First-principles data

## AuCuIn (F-43m)
RPBE results
heat of formation: -0.02 eV per atom

## orthorhombic LiGaO$_{2}$ (lithium metagallate) (Cmmm, no. 65)
DFT (PBEsol) results
heat of formation: -2.04 eV per atom

## rhombohedral HfTa$_{2}$Nb$_{2}$N$_{5}$ (R$\bar{3}$m, no. 166)
PET-OMat-S (machine-learned potential) results
heat of formation: -1.09 eV per atom

## monoclinic Co$_{3}$NiGe$_{2}$ (Pm, no. 6)
MACE-MPA-0 (machine-learned potential) results
heat of formation: -0.19 eV per atom